First-principles data

| Formula | Space group | System | Method | Remark | Surface energy σ [J m⁻²] |
|---|---|---|---|---|---|
| CGe5Si2 (11-20) surface | P3m1, No. 156 | film 7.5 angstroms in thickness | GGA-PBEsol | doubtful: the cells may differ in a second way, such as a distortion that only some of them made, so their differences needn't come from the stated change | 0.54 |